DFT results

Q: What does r2SCAN+D3(BJ)+SOC give for AlIn3Te8 (No. 8)?
A: The calculated electronic band gap is 0.00 eV.

Q: What does DFT-HSE06 give for AlB4N5 (No. 82) (2 GPa)?
A: The calculated electronic band gap is 5.39 eV.

Task: estimate the SOGGA result for KPH2 (No. 44).
Answer: calculated electronic band gap 1.87 eV

Task: estimate the DFT-PBEsol result for RaSrBr4 (No. 166) (+3% equibiaxial strain in (0001)).
Answer: calculated electronic band gap 3.99 eV

Q: What does HISS give for thallium bismuth ditelluride (TlBiTe2) (No. 160)?
A: The calculated electronic band gap is 1.02 eV.

Task: estimate the DFT-HSE06 result for Mg9InGa2 (P4/mmm).
Answer: calculated electronic band gap 0.00 eV

Task: estimate the DFT-HSE06 result for Cs2LiRhF6 (No. 164).
Answer: calculated electronic band gap 4.77 eV

Task: estimate the HSE03 result for La6Tl4AlGa (C2/m).
Answer: calculated electronic band gap 0.00 eV